DFT results

crystal  case  functional  remark  forward intrinsic coercive field (maximum-slope estimate from the switching path) [MV/cm]  intrinsic coercive field for backward switching, from the steepest slope of the energy path [MV/cm]
wurtzite GaN with Sr on 12.5% of the cation sites and Zr on 12.5% of the cation sites  stress-free, one quasi-random Ga36Sr6Zr6N48 cell, uniform polarization reversal through the layered hexagonal structure  DFT (LDA)  the same calculation in r2SCAN+rVV10 missed its lab check; real films switch at far lower fields  27.7  27.6